Computed values

DFT-PBEsol gives Hf3TaC4 (space group Pm-3m) a formation energy of -1.0 eV per atom. DFT-PBE gives cubic Co3TlN (space group Pm-3m, no. 221) a formation energy of 0.2 eV per atom. DFT-r2SCAN predicts that CSi$_3$ (space group Pm) (remark: doubtful: it includes the strain energy of another functional's geometry) has a formation energy of 0.3 eV per atom. DFT-r2SCAN gives MoSi$_3$V$_3$W$_2$ (space group I4mm) a formation energy of -0.2 eV per atom. WC predicts that As$_2$Nb$_3$Sb$_2$Ta (space group Pmm2) (remark: doubtful: it includes the strain energy of another functional's geometry) has a formation energy of -0.4 eV per atom. MACE-MPA-0 (machine-learned potential) predicts that LaLuO$_8$Ta$_2$ (space group P2) has a formation energy of -3.4 eV per atom. DFT (LDA) predicts that HfNbO4 (space group P21/c) has a formation energy of -3.4 eV per atom. DFT (LDA) gives AsCu$_6$S$_8$Sb (space group Pm) (remark: doubtful: it includes the strain energy of another functional's geometry) a formation energy of -0.3 eV per atom. DFT-PBE gives Co$_7$Mn (space group P4/mmm) a formation energy of 0.1 eV per atom. SevenNet-0 (machine-learned potential) predicts that scheelite-type rubidium pertechnetate (space group I4$_1$/a) has a formation energy of -1.7 eV per atom. DFT (LDA) gives W2S3Se (space group P-3m1) (remark: doubtful: it includes the strain energy of another functional's geometry) a formation energy of -0.9 eV per atom. DFT-PBE gives Al$_2$GaN$_6$Sc$_3$ (space group Cm) (remark: doubtful: it includes the strain energy of another functional's geometry) a formation energy of -1.3 eV per atom. DFT-PBEsol gives CuAl2-type NiTa$_2$ (space group I4/mcm) (remark: doubtful: it includes the strain energy of another functional's geometry) a formation energy of -0.3 eV per atom. LAK predicts that CsHf$_2$O$_6$Sc (space group Amm2) (remark: doubtful: it includes the strain energy of another functional's geometry) has a formation energy of -3.4 eV per atom. DFT (LDA) predicts that AuCuSn2 (space group R3) (remark: doubtful: it includes the strain energy of another functional's geometry) has a formation energy of -0.1 eV per atom. AM05 gives AlN$_3$Sc$_2$ (space group I4/mmm) (remark: doubtful: it includes the strain energy of another functional's geometry) a formation energy of -1.8 eV per atom.